First-principles data

Calculations on La substituting for Ba in Ba2CuO3 in Immm (1 in 10) with DFT (PBEsol) (remark: doubtful: a missing or small moment may come from starting with too little spin, or none) yield an energy of substitution of -1.8 eV.
With r2SCAN meta-GGA, we obtain for Pd substituting for Ni (site 1 of 5) in TaNi14Ga in P4/mmm (1 in 28) an energy of substitution of 0.3 eV.
With PET-OMat-S (machine-learned potential), we obtain for As on the Se site in Cd₃ZnS₂Se₂ in Cmm2, no. 35 (1/8 substitution) an energy of substitution of 1.7 eV.
With SevenNet-0 (machine-learned potential), we obtain for B on the C site (next to 3 Hf and 3 V) in Hf₂VC₃ in P3̄m1, no. 164 (1/12 substitution) an energy of substitution of 0.2 eV.
With HSE06 hybrid DFT, we obtain for Bi substituting for Te (next to 1 Be and 3 Hg) in BeHg3Te4 in Amm2 (1 in 16) an energy of substitution of 1.6 eV.
With r²SCAN+rVV10, we obtain for Fe on the Ni site in HfNiP in P6̄m2, no. 187 (1/12 substitution) an energy of substitution of 1.3 eV.
With HSE06 hybrid DFT, we obtain for Ti on the Pt site in NiAs-type PtSn in P6₃/mmc, no. 194 (1/16 substitution) (remark: doubtful: it includes the strain energy of another functional's geometry) an energy of substitution of 1.6 eV.
Calculations on S on the N site (next to 2 Fe) in Ca₂FeN₂ in C2/m, no. 12 (1/12 substitution) with r2SCAN meta-GGA (remark: not the ground state; doubtful: the cells may be in different spin or electronic states, so their differences needn't come from the stated change) yield an energy of substitution of -0.8 eV.
With vdW-DF-C09, we obtain for Si on the Al site in Ti₄Al₃ in Cmmm, no. 65 (1/12 substitution) (remark: doubtful: it includes the strain energy of another functional's geometry) an energy of substitution of -0.7 eV.
With vdW-DF-C09, we obtain for P substituting for As in Sr2As in I4/mmm (1 in 10) (remark: doubtful: it includes the strain energy of another functional's geometry) an energy of substitution of 0.3 eV.
Calculations on La substituting for Sc in Sc2PBi in R-3m (1 in 14) with r²SCAN+SOC yield an energy of substitution of 0.0 eV.
Calculations on Rh on the Ir site in skutterudite IrAs₃ (1/8 substitution) with PET-OMat-S (machine-learned potential) yield an energy of substitution of -0.1 eV.
With r²SCAN+SOC, we obtain for Bi on the Sb site in Y₂Pt₉Sb in P4/mmm, no. 123 (1/4 substitution) (remark: doubtful: it includes the strain energy of another functional's geometry) an energy of substitution of 1.0 eV.
With HSE06 hybrid DFT, we obtain for P on the N site (next to 2 Si and 2 Sn) in Sn₃GeSi₂N₈ in R3m, no. 160 (1/16 substitution) an energy of substitution of 2.6 eV.
Calculations on Pb substituting for Sn (site 2 of 3) in Ca2AgZn3Sn4 in C222 (1 in 12) with HSE06 hybrid DFT (remark: doubtful: it includes the strain energy of another functional's geometry) yield an energy of substitution of 0.2 eV.
Calculations on Sn on the As site (site 2 of 2) in Cs₂As₃ in Fmmm, no. 69 (1/18 substitution) with DFT (PBEsol) yield an energy of substitution of 0.6 eV.
With r2SCAN meta-GGA, we obtain for Nb on the Si site in FeSi₂ in P4/mmm, no. 123 (1/16 substitution) an energy of substitution of 1.3 eV.
With PET-MAD-S 1.6 (machine-learned potential), we obtain for I on the Te site (next to 4 Hg) in Hg₃ZnSe₂Te₂ in Pm, no. 6 (1/8 substitution) an energy of substitution of -0.4 eV.
Calculations on Cd on the In site in Rh₂PtIn in P4/mmm, no. 123 (1/8 substitution) with GAM (remark: doubtful: it includes the strain energy of another functional's geometry) yield an energy of substitution of 1.0 eV.
With HSE06 hybrid DFT, we obtain for Pt substituting for Ir in Mo3Ir in Pm-3n (1 in 8) an energy of substitution of 0.0 eV.
With DFT (PBEsol), we obtain for In on the Ge site (site 1 of 3) in GeSiCSn in Cm, no. 8 (1/6 substitution) an energy of substitution of 1.2 eV.
With HSE06+D3(BJ), we obtain for Sc substituting for Te in hexagonal GaTe in P63/mmc (1 in 16) (remark: doubtful: it includes the strain energy of another functional's geometry) an energy of substitution of 1.8 eV.
Calculations on Ag on the Zn site in ordered Hg₀.₅Zn₀.₅Se in P4̄m2, no. 115 (1/8 substitution) with DFT (PBEsol) yield an energy of substitution of 1.6 eV.
Calculations on As substituting for Sn in L12 Pd3Sn in Pm-3m (1 in 8) with N12 (remark: doubtful) yield an energy of substitution of 1.4 eV.